Na2LiCoH6(110) in #225, 4.9-Å-thick slab by r²SCAN => ionization potential 4.50 eV
Sn5S2Se8 in #12, two-dimensional crystal, 1-layer by BEEF-vdW => ionization potential 6.33 eV
CoPSe(100) in #14, 16.6-Å-thick slab by r2SCAN+rVV10 => ionization potential 5.10 eV
PbFI in #129, two-dimensional crystal, 2-layer by HSE06 => ionization potential 7.02 eV
CdTe(001) in #61, 8.0-Å-thick slab by r²SCAN => ionization potential 5.71 eV [measured: CdTe (F-43m): ionisation energy = 5.7 eV]
MgI2 in R-3m, sheet, 2 layers by LDA => ionization potential 6.87 eV
CaCoF4(001) in #88, 8.2-Å-thick slab by PBEsol => ionization potential 5.14 eV
TeSe5(100) in #5, 15.8-Å-thick slab by rev-vdW-DF2 => ionization potential 5.65 eV